Computed values

Compound  Space group  Case  Method  Remark  Result
alpha-quartz silica  -  interstitial H paired with Zr on the Si site, lowest-energy configuration for each charge state  DD-r2SCAN  not checked against measurements  lowest principal elastic dipole moment at charge +1 and EF = Ev (positive sign: defect expands the lattice) -1.6 eV; middle of the three eigenvalues of the elastic dipole P, charge state q = +1, Fermi level pinned at the VBM, P > 0 for expansion 4.3 eV; largest principal value of the elastic dipole tensor in charge state +1 with the Fermi level at the VBM (positive for lattice expansion) 9.5 eV
tantalum disilicide (TaSi2)  P6222, #180  isolated 0.78 nm thick (10-10) slab, [1-210] transport at 300 K, 11-atomic-layer slab with two Si-terminated surfaces, each cleaved 0.66 Å above the underlying Si layer  r2SCAN meta-GGA  not checked against measurements  ballistic-limit G/W (chemical potential shift Δμ = -0.2 eV) 4.08 G₀/nm; ballistic-limit G/W (chemical potential shift Δμ = -0.1 eV) 2.48 G₀/nm; ballistic-limit G/W (chemical potential shift Δμ = +0.1 eV) 2.99 G₀/nm; ballistic-limit G/W (chemical potential shift Δμ = +0.2 eV) 2.24 G₀/nm
amorphous HfO2 surface at a coverage of 6.7 OH per nm²  -  surface Hf atom (bonded to 6 O, and to N of the adsorbate; 3.2 Å below the adsorbate-free surface's top heavy atom) beside intact adsorbed tBuNH2, 0.84 nm⁻² coverage  r2SCAN+rVV10  one small patch, and a learned potential made the glass  minimum Hf–O bond length 2.02 angstrom; longest Hf–O bond 2.27 angstrom; substrate–adsorbate bond distance d(Hf–N) 2.44 angstrom
alpha-alumina  -  La on the Al site paired with Ge on the Al site, charge 0, spin 1/2, about C1 symmetry, nucleus: O with 3 Al at 1.84 to 1.96 Å and 1 Ge at 1.94 Å, 1.94 Å from the atom with the most spin  HSE06 hybrid DFT  this charge is never the stable one  smallest-magnitude principal value of the ¹⁷O hyperfine tensor -118 MHz; ¹⁷O A-tensor eigenvalue of intermediate magnitude -118 MHz; largest-magnitude principal value of the ¹⁷O hyperfine tensor -188 MHz; core contribution to the ¹⁷O Fermi contact term 17.3 MHz
amorphous InGaZnO4 with 6.9 OH per nm²  -  band of the bend of OH bonded to Ga and In (the higher in wavenumber of 2 such; one mode per cell) at the reacting site before the step O-SiH3* + H2O → O-SiH2(OH)* + H2 (earlier: SiH3(NiPr2) binds at O-H and loses NiPr2 as HNiPr2), 1.2 nm² cell  rev-vdW-DF2  such values missed their lab check in r2SCAN+rVV10; one small patch, and a learned potential made the glass  harmonic wavenumber 1047 cm-1
ordered Hf0.5Zr0.5O2  Pc, #7  zirconium–oxygen divacancy, O site, 1 Hf + 2 Zr neighbours at a mean 2.11 Å, net moment 1 μB at charge -1 and 0 μB at charge -2  HISS  one charge is never the lowest (negative U); such barriers missed their lab check, and real ones can be far lower  classical electron capture barrier at charge -1 from the configuration coordinate diagram 1.47 eV; Marcus barrier for electron capture in charge state -1 1.43 eV
Mo  Im-3m  cleavage through a sheet of Pt on Mo sites in the (100) plane, 2.52 Pt per nm² or 1 per 4 primitive cells of the plane, neutral cell, cut between atomic planes 1.58 Å apart  r2SCAN meta-GGA  r2SCAN probably overstates the clean faces' magnetism  traction at a rigid opening displacement of 0.25 Å 25.8 GPa; traction at a rigid opening displacement of 0.45 Å 34.9 GPa; traction at a rigid opening displacement of 0.65 Å 37.8 GPa; traction at a rigid opening displacement of 0.9 Å 35.7 GPa; traction at a rigid opening displacement of 1.4 Å 26.0 GPa; traction at a rigid opening displacement of 2.2 Å 11.6 GPa
amorphous phase of In-Ga-Zn-O with 10:1:1 cation stoichiometry  -  O atom (bonded to 3 In; 2.80 Å from the defect) at an O vacancy holding two H (charge 0; as two H on metals; the missing O was bonded to 2 Ga and 1 Zn; nearest metals Ga at 1.6 Å, Ga at 2.1 Å, Zn at 2.1 Å, Ga at 3.2 Å and In at 3.5 Å)  r2SCAN meta-GGA  such values missed their lab check; a learned potential made the glass; includes a lasting rearrangement of the glass  ¹⁷O quadrupole coupling C_Q (eQV_zz/h) 2.72 MHz; asymmetry ηQ of the quadrupole coupling tensor 0.51
hydrolytic Si–N scission mediated by aqueous NH3 in a Si(OH)3-NHSi(OH)3 cluster representing silicon nitride  -  3 additional explicit water molecules, 1 M etchant, associative mechanism  B3LYP-D4/C-PCM  this method missed its lab check; ωB97M-V's Si-N barriers are far below those from measured etch rates  increase in Gibbs energy at 25 °C across the pair of points setting the barrier in ωB97M-V 61.5 kJ mol⁻¹
the aqueous cleavage of the W-O bond of WO2(OH)-OWO2OH (a cluster model of WO3) by F⁻  -  2 further explicit waters, etchant at 1 mol/L, a path on which the metal first binds the new group  ωB97M-V/C-PCM//B3LYP-D4  this method missed its lab check; includes the metal's uptake of water; the metal may hold too few waters; forms with a further bridge, which can be much lower, were left out  Gibbs free energy of the reactant complex relative to the separated reactants at 25 °C -94.9 kJ mol⁻¹; relative Gibbs energy of TS1 (W-F formation, 25 °C, separated reactants taken as zero) -94.1 kJ mol⁻¹; Gibbs free energy of the intermediate (bond intact, new non-water ligand on the metal) relative to the separated reactants at 25 °C -124.4 kJ mol⁻¹; free-energy change from the separated reactants to the second transition state (W–O bond scission accompanied by hydrogen transfer) at 25 °C -90.6 kJ mol⁻¹; relative Gibbs energy of the post-reaction complex (25 °C, separated reactants as zero) -106.9 kJ mol⁻¹
amorphous In-Zn oxide (In:Zn = 2:1)  -  Zn atom (bonded to 4 O; 3.18 Å from the defect) at interstitial H (charge -1; as a hydroxyl; nearest metals Zn at 2.3 Å, Zn at 2.4 Å, Zn at 2.7 Å, In at 2.7 Å and In at 3.0 Å)  LAK on r2SCAN geometries  such values missed their lab check; a learned potential made the glass; it may ionize in a larger cell; metals trap two of the electrons, and in HSE06 such forms are almost never as stable as charge +1  ⁶⁷Zn quadrupole coupling constant (C_Q) 13.3 MHz
wurtzite gallium nitride  -  interstitial N paired with P on the N site, charge +1, C1 symmetry, further mode above the host's phonon bands: the only one, largest on an N with 4 Ga as neighbours  r2SCAN meta-GGA  -  harmonic wavenumber 757 cm-1
bare monoclinic ZrO2(001)  -  etch step CH3Cl(g) → CH3 (on 1 O) + Cl (on 2 Zr) (CH3Cl breaking its C-Cl bond), 1.07 nm² cell  r2SCAN+rVV10  the surface is metastable, as it has a lower form  zero-point correction to the activation barrier from the adsorbed state -0.07 eV; ZPE correction to the transition-state energy (vs. separated reactants) -0.02 eV; ZPE correction to the adsorption energy before reaction 0.05 eV; reaction ZPE change, ΔZPE_rxn (product minus separated reactants) 0.07 eV
amorphous Ga-Zn oxide (Ga:Zn = 5:1)  -  O atom (neighbours Ga at 1.85 Å (which has 4 O), Ga at 1.87 Å (4 O), Zn at 2.00 Å (4 O); 2.5 Å from the defect) at an O vacancy holding one H (charge +1; as H on metal; the missing O was bonded to 2 Ga and 1 Zn; nearest metals Ga at 1.7 Å, Zn at 2.0 Å, Ga at 2.5 Å, Ga at 2.8 Å and Ga at 3.2 Å)  r2SCAN meta-GGA  such values missed their lab check; a learned potential made the glass  ¹⁷O quadrupole coupling C_Q (eQV_zz/h) 5.54 MHz; asymmetry ηQ of the quadrupole coupling tensor 0.45
w-aluminum nitride  -  Os on the Al site, charge +2, spin 1/2, about Cs symmetry, nucleus: Os with 4 N at 1.87 to 2.01 Å, part of the defect and with the most spin  PBEsol on HSE06 geometries  transition-metal guests' couplings missed their lab check; much of the isotropic part may be the PAW potential's error; the PAW potential made test molecules' isotropic parts too large; the orbital term is left out, and may be large; the isotropic part lacks core polarization  isotropic part of the ¹⁸⁹Os hyperfine tensor -155 MHz
amorphous oxide of In and Ga in the atomic ratio 3:1  -  O atom (neighbours Ga at 1.95 Å (which has 6 O), In at 2.00 Å (4 O), In at 2.08 Å (5 O)), defect-free quenched configuration #5, spectral broadening 1 eV, measured ZnO peak used as the energy calibration standard  LAK with a full core hole on r2SCAN geometries  not checked against measurements; a learned potential made the glass  σ_peak (O K-edge absorption, 1st of 5 peaks) 0.60 Mb; absolute height of the 2nd of 5 peaks in the oxygen K-edge absorption spectrum 0.84 Mb; photoabsorption cross-section σ at the 3rd of 5 O K-edge peaks 0.58 Mb; absolute height of the 4th of 5 oxygen K-edge XAS peaks 0.62 Mb; absolute height of the 5th of 5 oxygen K-edge XAS peaks 0.44 Mb